Ba$_{2}$VO$_{4}$ in #14 was studied in HSE06 (remark: doubtful: it includes the strain energy of another functional's geometry), where its formation energy per atom equals -2.88 eV per atom.

A (11-20) film of Cs$_{2}$KI$_{3}$ (thickness ≈ 10 Å, indexed as {110} in the underlying cubic cell, Na substituted for the outermost Cs) was studied in HSE06, where its calculated lowest direct band-gap energy E$_{dir}$ equals 3.946 eV.